According to MACE-MPA-0 (machine-learned potential), Ge2BiSb3Te8 (Pm, monoclinic) has a bulk modulus of 39 GPa.
According to SevenNet-0 (machine-learned potential), SnSiGe2O8 (P2/m) has a bulk modulus of 221 GPa.
At the PBEsol level, GaAs shows a bulk modulus of 71 GPa. Measurements on GaAs (F-43m) find a bulk modulus of 75 GPa (cubic).
At the EAM (force field) level, PtNiCu2 (Pmm2, orthorhombic) shows a bulk modulus of 170 GPa.